crystal; space group; case; functional; remark; result
the gas-phase reaction MoH6 → MoH5 + H; -; -; a collision-limit estimate on CCSD(T)//PBE0-D3(BJ); not checked against measurements; "log10 of an upper bound on the high-pressure rate constant in s⁻¹ (200 °C) -11.7; log10 of an upper bound on the high-pressure rate constant in s⁻¹ (300 °C) -6.6; log10 of an upper bound on the high-pressure rate constant in s⁻¹ (400 °C) -2.9"
Ru(10-11) with adsorbed N₂H₄; -; -; optB88-vdW//rev-vdW-DF2; the same calculation in rev-vdW-DF2 missed its lab check on binding energies; "harmonic free energy of adsorption at 10 Pa (200 °C) -0.50 eV; harmonic free energy of adsorption at 10 Pa (300 °C) -0.24 eV; harmonic free energy of adsorption at 10 Pa (400 °C) 0.01 eV"
surface-bound Ir(CH₂CHCH₂)₃ on IrSi (011) in the b < a < c axis setting, Si-terminated; -; -; rev-vdW-DF2; this method missed its lab check; "adsorption energy (negative if bound) -2.29 eV; formation energy (against Ir(s), CH4(g) and H2(g)) 8.47 eV"
surface reaction N₂H₄* → NH₂NH* + H* over Rh(111) in the presence of 1.9 adsorbed acac groups per nm²; -; 1.57 nm² cell, acac: acetylacetonate; RPBE//rev-vdW-DF2; not checked against measurements; reaction energy (each species adsorbed separately) 0.10 eV
gas-phase reaction NH3 + Si(OCH3)(OSiH3)3 → Si(OH)(OSiH3)3 + CH3NH2; -; "second reactant: a molecular model of a methoxy group; surface modeled: silica"; PW6B95-D3(BJ)//ωB97X-D3(BJ); not checked against measurements; activation enthalpy at 298 K (from separated reactants, singlet path) 282.7 kJ/mol
Sr-Sn co-doped wurtzite AlN with 8.33% Sr and 8.33% Sn on the cation sites; -; zero pressure, one Al₄₀Sr₄Sn₄N₄₈ SQS; DFT (PBEsol); the same calculation in r2SCAN+rVV10 missed its lab check; electromechanical coupling kt² 6.0 %
gas-phase reaction B(OtBu)3 + HF → BF(OtBu)2 + tBuOH; -; -; transition-state theory on PBE0-D3(BJ); "not checked against measurements; the barrier from the reactants' complex may be much higher"; "log10 of the rate per molecule in s⁻¹ under 100 Pa of the co-reactant (200 °C) -4.5; log10 of the rate per molecule in s⁻¹ under 100 Pa of the co-reactant (300 °C) -3.2; log10 of the rate per molecule in s⁻¹ under 100 Pa of the co-reactant (400 °C) -2.3"
intermediate complex in the gas-phase addition reaction of RuO₄ with BH₃ giving RuH(O)₃(BH₂O); -; singlet spin state, old bonds retained alongside the new; PW6B95-D3(BJ)//ωB97X-D3(BJ) (ωB97X-V for some structures); not checked against measurements; enthalpy at 298 K relative to the separated reactants -46.8 kJ/mol
gas-phase dissociative ionization e⁻ + Ge(NMe2) → Ge⁺ + NMe2 + 2 e⁻; -; -; ωB97M-V//ωB97X-D3(BJ); not checked against measurements; thermochemical threshold energy at 0 K 10.79 eV
the reaction Rh(C2H5)F5* + H* → RhF5* + C2H6* on Al/Rh-terminated RhAl(110); -; -; harmonic transition-state theory on optB88-vdW//rev-vdW-DF2; "the same calculation in rev-vdW-DF2 missed its lab check on barriers; the program warned about an electronic state; only an estimate, as no saddle converged; a reactant or product has no intact minimum"; log10 of the backward rate constant in s⁻¹ (300 °C, per site at unit coverages) -15.7
H interstitial near the interface of SiO₂ and Si₀.₅Ge₀.₅(001) strained to Si; -; 2.1 Å into the Si₀.₅Ge₀.₅ from interface 1, 2 Si neighbours at charge +1, 1 Si at charge -1; hybrid DFT (HSE06); "one site in one model; a metastable level; includes a wider rearrangement of the stack; its depth differs with its charge; this method missed its lab check; includes rebonding"; mass-weighted displacement ΔQ between the charge states (0/-1) 16.6 amu^½ Å
polar orthorhombic (Pca21) Hf0.5Zr0.5O2 with Ga on 6.25% of the cation sites and compensating vacancies on 1.56% of the O sites; -; (111) film at 0% biaxial strain, one quasi-random Hf15Zr15Ga2O63 cell, uniform polarization reversal with the polar and spacer layers swapping roles; DFT (PBEsol); not checked against measurements; "switching barrier 42.5 meV per formula unit; energy of the reversed state relative to the start, with the dopants left in place 20.5 meV per formula unit; spontaneous polarization (half the charge switched along c) 45.9 μC/cm²"
amorphous In-Ga-Zn oxide (In:Ga:Zn = 1:4:1); -; O atom (bonded to 2 Ga and 1 Zn at 1.86 to 1.96 Å), defect-free, quenched sample 1; DFT (r2SCAN); "such values missed their lab check; a learned potential made the glass"; "quadrupole coupling C_Q of ¹⁷O 6.18 MHz; field-gradient asymmetry η 0.42"
reaction GaH(NH₂)₂⁺(g) → Ga(NH₂)₂⁺(g) + H(g); -; -; ωB97M-V//ωB97X-D3(BJ); not checked against measurements; dissociation energy at 0 K 1.22 eV
Ce-doped tetragonal ZrO₂ (P42/nmc) with 6.25% of the cation sites substituted; -; in-plane lattice fixed to the polar phase's (111) plane at +2% biaxial strain, most stable orientation of this phase, one Zr₃₀Ce₂O₆₄ special quasirandom structure; r²SCAN+rVV10; the tetragonal cell is distorted, and is tetragonal only on average; "volume per cation site 34.75 Å³; mean in-plane stress (positive if tensile) 3.1 GPa"
amorphous SiOCN with 11 at.% H (Si₄₀O₄₀N₁₈C₁₀H₁₄ model); -; one H2O molecule, in the ring of 7 Si, 2 N and 5 O forming one cell's limiting constriction, whose centre lies 1.33 Å from the nearest atom of the undistorted network, shortest contact 1.40 Å for H···O; PBE0-D3(BJ) on r²SCAN+rVV10 geometries; "not checked against measurements; the glass is a bond-switching model; for the intact gas, which may also react with the glass"; "barrier to permeation (highest point of the easiest path through the glass, relative to the free gas) 0.73 eV; barrier to diffusion (highest point of the easiest path through the glass, relative to the lowest site) 1.34 eV"
amorphous multicomponent oxide with In, Ga and Zn cations in a mole ratio of 1:1:2; -; "Ga atom (bonded to 4 O; 3.46 Å from the defect) at an O vacancy (charge +2; the missing O was bonded to 2 Ga and 1 Zn; nearest metals Ga at 2.1 Å, Zn at 2.4 Å, Zn at 3.1 Å, Ga at 3.2 Å and Zn at 3.5 Å)"; HSE06 on r²SCAN geometries; "such values missed their lab check; a learned potential made the glass"; quadrupole coupling C_Q of ⁷¹Ga -4.0 MHz
Al; Fm-3m, cubic; pair of substitutional titanium (replacing aluminum) and interstitial boron atoms, 2.18 Å pair in a 108-site cell, 4 host atoms common to both first shells, B–Al coordination number 5; RPBE on rescaled r²SCAN geometries; "not checked against measurements; takes r2SCAN's k-mesh correction, which is too large for this functional; the interaction reaches far, so further shells and periodic images may matter"; binding energy (positive if they attract) 0.231 eV
free-standing ZrO₂ slab (parent phase: polar orthorhombic Pca21, orientation: (001), cation layers: 4); -; polar axis ∥ c, 2 (O → 2 F)/27 Å² on each face, +/− faces defined by as-cut P; HSE06 on r²SCAN+rVV10 geometries; not checked against measurements; energy of the crystal that it was cut from relative to the bulk monoclinic (P21/c) phase 62.7 meV per cation
gas-phase dissociative ionization e⁻ + ZnCl2(NCMe) → ZnCl2⁺ + MeCN + 2 e⁻; -; NCMe: acetonitrile; PBE0-D3(BJ)//ωB97X-D3(BJ); not checked against measurements; thermochemical threshold energy at 0 K 12.06 eV
H atom transfer from adsorbed SiH₂F to the Si-terminated NiSi₂(111) surface, leaving SiHF*; -; -; harmonic transition-state theory on r²SCAN+rVV10//rev-vdW-DF2; the same calculation in rev-vdW-DF2 missed its lab check on barriers; "log10 of the forward rate constant in s⁻¹ (200 °C) 4.9; log10 of the forward rate constant in s⁻¹ (300 °C) 6.2; log10 of the forward rate constant in s⁻¹ (400 °C) 7.0; log10 of the backward rate constant in s⁻¹ (300 °C, per site at unit coverages) 6.9"
the gas-phase ligand exchange IrCl(CO)3 + Al(CH3)3 → Ir(CH3)(CO)3 + Al(CH3)2Cl; -; -; ωB97X-D3(BJ); -; "Ir-Cl distance (reacting bond in the first reactant) 2.33 Å; Ir-Cl Mayer bond order (reacting bond in the first reactant) 0.75; Hirshfeld charge on the Ir in the first reactant 0.00 e; Al-C distance (reacting bond in the second reactant) 1.96 Å; Al-C Mayer bond order (reacting bond in the second reactant) 1.05; Hirshfeld charge on the Al in the second reactant 0.59 e"
the aqueous cleavage of the Si-C bond of SiF3-CH3 (a cluster model of a low-k organosilicate) by water; -; 4 further explicit waters, in pure water, associative path; DLPNO-CCSD(T)/CBS//B3LYP-D4 plus ωB97M-V/SMD solvation; "this method missed its lab check; the change with temperature is unreliable"; "log10 of the Eyring rate per bond in s⁻¹ (80 °C, in pure water) -13.2; log10 of the Eyring rate per bond in s⁻¹ (160 °C, in pure water) -10.1"
clean tungsten (110) surface; -; "reaction Ru(tmm)(CO)3 → Ru(tmm)(CO)2* + CO* (Ru(tmm)(CO)3 = tricarbonyl(trimethylenemethane)ruthenium) at a full inhibitor layer of acetic acid (bound by AcOH → C2H3O2* + ½ H2; 7.4 per nm²), less one molecule per cell,, 1.48 nm² surface unit cell"; r²SCAN+rVV10; "not checked against measurements; a lower path may exist; an unconfirmed saddle; the inhibitors move aside, over an unknown barrier"; "transition-state energy (relative to the separated reactants) 2.00 eV; activation barrier (from the adsorbed state) 2.34 eV; shift of the transition-state energy by the inhibitor (inhibited less uninhibited surface, each at its best site) 7.73 eV"
a-Al₂O₃; -; reaction Al-O + H2O → Al-OH + H-O of one molecule with one Al-O bond, representative scissile bond of 1.95 Å, attacked Al center 5-fold coordinated by O, departing O 3-fold by Al, angled 98° and 121° from that bond; r²SCAN on r²SCAN+rVV10 geometries; "barely checked against measurements; a learned potential made the glass; other bonds change too; probably about 0.2 eV too low, to judge by coupled cluster on molecules; the search is unsure in glasses with a metal; includes a lasting rearrangement of the glass"; transition-state energy (relative to the free gas and the empty glass) 2.31 eV
β-MoSi₂; -; Mg interstitial defect (Mgᵢ); DD-RSH-CAM; this charge state isn't settled; "distance from the Mg atom to its nearest neighbour, Si (charge +2) 2.26 Å; distance from the Mg atom to its nearest neighbour, Si (charge +1) 2.27 Å"
hexagonal La2O3; P-3m1; Y migration by the vacancy mechanism, path: the lowest for long-range travel within one plane, on La's site, paired with a vacancy of La, charge -3; DFT (r2SCAN); "a rival form or path lies close; an unconfirmed saddle; it may have changed its form; not checked against measurements"; migration barrier at -2% biaxial strain in the (001) plane 1.489 eV
c-HfO₂ (110) slab in vacuum (Fm-3m, 8 cation layers); -; H₂O uptake: 3 per 36 Å² per face; PBEsol on r²SCAN+rVV10 geometries; "the same calculation in r2SCAN+rVV10 missed its lab check; the film left that phase as it relaxed, and what it became depends on the search; rough, as the bare film leaves this phase"; energy change from the bare film (per H2O taken up, negative if favorable) -1.554 eV
non-crystalline SiCN hydrogenated to 39 at.% H (cell formula Si₃₆N₂₂C₂₈H₅₄); -; one HCl molecule, at the bottleneck of a single glass model, ring made of 9 Si, 6 C and 3 N, centered 2.03 Å from the nearest atom of the undeformed glass, closest gas–glass pair H–C at 1.95 Å; transition-state theory on r²SCAN+rVV10; "not checked against measurements; the glass is a bond-switching model; may hold only below about 10^4 Pa; for the intact gas, which may also react with the glass; the top is approximate, as no saddle converged; uncertain by an order of magnitude or more; a real film may be far more permeable"; log10 of the permeability in mol/(m s Pa) (that cell's, dilute gas, 25 °C) -25.6
gaseous Ni(OH)⁻; -; triplet, anion of: hydroxonickel; r²SCAN-D4//ωB97X-D3(BJ); "the singlet is spin-contaminated, so the true gap is probably about twice this; a ground state's spin is unsure"; electronic energy of the singlet relative to the triplet 0.26 eV
bare (100) face of TiN; -; "reaction Ru(chd)(CO)3 → C9H7O3Ru* + H* (by C-H scission, with the H going to the surface's N; Ru(chd)(CO)3 = tricarbonyl(1,3-cyclohexadiene)ruthenium), 1.16 nm² surface unit cell, gas-phase pressure of 10 Pa"; transition-state theory on optB88-vdW//r²SCAN+rVV10; "r2SCAN+rVV10 missed its lab check on sticking probabilities; with estimated vibrations"; log10 of the rate constant of the reaction from the adsorbed state in s⁻¹ (250 °C) 1.3
amorphous multicomponent oxide with In, Ga and Zn cations in a mole ratio of 1:1:4; -; Zn atom (bonded to 4 O at 1.97 to 2.10 Å), undefected host, quenched structure no. 2; HSE06 on r²SCAN geometries; "such values missed their lab check; a learned potential made the glass"; quadrupole coupling C_Q of ⁶⁷Zn 20.3 MHz